PET-MAD-S 1.6 (machine-learned potential) gives monoclinic lithium sodium chloride Li5NaCl6 (C2/m) a cell volume per atom of 17.7 Å³/atom.